Ir(111) with a quarter monolayer of O adsorbed at fcc hollows in a (2×2) pattern, Nb atom (in Cl4Nb; bonded to 4 Cl, and to O and 2 Ir of the surface) of reacted NbCl5 (split into Cl4Nb (on Ir and O) and Cl (on Ir)), coverage 0.98 per nm²; PBEsol ΔSCF on r2SCAN+rVV10 geometries (remark: its lab check passed, but had no case like this; its calibration, in a metal, may not carry over; other products may be lower; less sure for a transition metal in a compound); core-level Nb 3d5/2 binding energy (from the Fermi level, calibrated to one measured line): 204.68 eV
TiAl (P4/mmm), free-standing 1.27 nm thick (110) film, indices of the four-atom cell, 9 atomic layers, both faces Al-terminated; r²SCAN; relaxed interlayer spacing (layers 1 and 2 from the top): 1.292 Å; relaxed interlayer spacing (layers 2 and 3 from the top): 1.420 Å; relaxed interlayer spacing (layers 3 and 4 from the top): 1.421 Å
SiO2(101) (α-cristobalite, single SiOH: 4.9 nm⁻²), C atom (in CHO2Ru; bonded to H and 2 O) of the adsorbed product of the step O-Ru(C5H5)* + HCOOH → O-Ru(O2CH)* + CpH (earlier: RuCp2 binds at O-H and loses Cp as CpH), coverage 0.61 per nm²; r2SCAN+rVV10 (remark: the product may have lower forms); bond length C-H: 1.09 Å; shortest bond length C-O: 1.26 Å; longest bond length C-O: 1.28 Å; height above the adsorbate-free surface's top heavy atom: 1.7 Å
antiparallel AbbA BaaB stacking of bilayer GaSe-prototype GaTe, sites lettered from the bottom, anions in capitals; optB86b-vdW (remark: not checked against measurements); interlayer shear mode of rigid layers: 12.0 cm-1; interlayer breathing mode of rigid layers: 22.0 cm-1
amorphous In-Ga-Zn oxide (In:Ga:Zn = 1:4:1), O atom (bonded to 2 In and 2 Ga; 2.94 Å from the defect) at an O vacancy (charge 0; the missing O was bonded to 2 Ga and 1 Zn; nearest metals Ga at 1.5 Å, Ga at 1.6 Å, Zn at 2.2 Å, Zn at 3.6 Å and Zn at 3.6 Å); LAK on r2SCAN geometries (remark: such values missed their lab check; a learned potential made the glass); quadrupole coupling C_Q of ¹⁷O: 4.60 MHz
reaction in which Br2 in water oxidizes the indium–phosphorus bond of the InP model cluster In(OH)2(H2O)-PH2, 3 further explicit waters, etchant at 1 mol/L, multistep oxidation; ωB97M-V/C-PCM//B3LYP-D4 (remark: this method missed its lab check; includes the metal's uptake of water; the metal may hold too few waters); Gibbs energy of the reactant complex relative to the separated reactants (25 °C): -4.2 kJ/mol; Gibbs energy of the first intermediate relative to the separated reactants (with the bond whole and no new group other than water on the metal after the oxidant has split, 25 °C): -173.3 kJ/mol; Gibbs energy of the second intermediate relative to the separated reactants (with the bond whole and no new group other than water on the metal after the oxidant has split, 25 °C): -183.2 kJ/mol; Gibbs energy of the third transition state relative to the separated reactants (In-P breaks, 25 °C): -169.8 kJ/mol; Gibbs energy of the product complex relative to the separated reactants (25 °C): -313.2 kJ/mol
amorphous In-Zn mixed oxide with a molar In-to-Zn ratio of 1:2, Zn atom (neighbours O at 1.95, 1.97 and 2.04 Å; H at 1.71 Å; nearest metal Zn at 2.89 Å; 1.71 Å from the defect) at an O vacancy holding one H (charge -1; as H on metal; the missing O was bonded to 2 In and 2 Zn; nearest metals Zn at 1.9 Å, In at 2.1 Å, In at 2.3 Å, Zn at 2.7 Å and Zn at 3.2 Å); r2SCAN ΔSCF (remark: not checked against measurements; a learned potential made the glass; it may ionize in a larger cell; metals trap two of the electrons, and in HSE06 such forms are almost never as stable as charge +1; without the cell's charged background, about 0.2 eV higher per unit of positive charge); core-level Zn 2p binding-energy shift (relative to its element's mean in the defect-free film): 0.45 eV
zinc-blende cadmium(II) telluride (F-43m), Y_Cd defect, with the pure elements as reservoirs; r2SCAN+rVV10 with HSE06 band edges (remark: not checked against measurements); formation energy with Fermi level in mid gap: -1.89 eV; most stable charge with Fermi level in mid gap: 1 e
reaction Pt(acac)2(g) + 3/2 SiH(CH3)3(g) → Pt(s) + 3/2 SiH3OC(CH3)(CHC(CH3)(O))(g) + 1/2 CH3C(CH2)OH(g) + 5/2 C2H4(g) + 1/2 HCHO(g), acac: acetylacetonate; ωB97M(2) with measured sublimation enthalpies (remark: the same calculation in ωB97M-V missed its lab check); reaction enthalpy at 298 K: 2.91 eV
perovskite BaZrO3 with 2 Nd for Ba and 1 Ba vacancy in 8 formula units, lowest arrangement found, stress-free, space group Pmm2, pseudocubic axes a ≤ b ≤ c; r2SCAN+rVV10 (remark: not checked against measurements; the cell is polar, so this may be a frozen ferroelectric's response; includes local shifts around the defects); ionic polarization from formal charges: 14.5 μC/cm²
As-vacancy defect near the interface of pseudomorphically strained In0.5Ga0.5As on InP(001), 6.6 Å into the In0.5Ga0.5As from interface 1, at a site bonded to 2 Ga + 2 In; r²SCAN (remark: one site in one model; not converged with the cell's size; the same calculation in HSE06 missed its lab check); effective correlation energy U (charge 0): -0.06 eV; effective correlation energy U (charge -1): 0.41 eV
the reaction CH3Cl* → CH3* + Cl* on Al/Ru-terminated RuAl(110); harmonic transition-state theory on RPBE//rev-vdW-DF2; log10 of the forward rate constant in s⁻¹ (200 °C): 6.4; log10 of the forward rate constant in s⁻¹ (300 °C): 7.7; log10 of the forward rate constant in s⁻¹ (400 °C): 8.7; log10 of the backward rate constant in s⁻¹ (300 °C, per site at unit coverages): -0.6; log10 of the reaction probability per collision from the gas (300 °C): -7.0
N2H4 adsorbed on the Mo(321) surface precovered with 10.8 × 10^14 F atoms/cm², 1.11 nm² cell; RPBE//rev-vdW-DF2 (remark: the same calculation in rev-vdW-DF2 missed its lab check on clean surfaces; the layer rearranges into a higher form than its reference, and a lower one may exist); adsorption energy (negative if bound): -0.35 eV; change in adsorption energy from the clean surface (positive if weaker): 0.79 eV
monoclinic ZrO2 (P21/c) alloyed with Sn at 6.25% of the metal sites, clamped to the polar phase's (001) plane at 0% biaxial strain, in its own lowest orientation, one quasi-random Zr30Sn2O64 cell; HSE06 on r2SCAN+rVV10 geometries (remark: not checked against measurements); highest filled level relative to the polar Pca21 film's (aligned at the anions): -0.07 eV; lowest empty level relative to the polar Pca21 film's (aligned at the anions): -0.24 eV
monoclinic zirconium oxide (P21/c), Ca_Zr-Ta_Zr, charge -1, atom: Ca with 7 O at 2.22 to 2.40 Å, part of the defect; PBEsol ΔSCF on r2SCAN geometries (remark: such values missed their lab check, which had only other elements); core-level Ca 2p binding-energy shift (relative to Ca on Zr's site at charge -2): 0.26 eV
amorphous In-Ga oxide (In:Ga = 2:1), H atom (neighbours In at 1.78 Å (which has 5 O), In at 1.93 Å (4 O); nearest O at 2.48 and 2.51 Å) at interstitial H (charge -1; as H on metal; nearest metals In at 1.8 Å, In at 1.9 Å, In at 2.9 Å, In at 3.0 Å and Ga at 3.7 Å); HSE06 on r2SCAN geometries (remark: such values missed their lab check, which had only other elements; a learned potential made the glass; usually not the lowest form at this charge); quadrupole coupling C_Q of ²H: 0.071 MHz; field-gradient asymmetry η: 0.30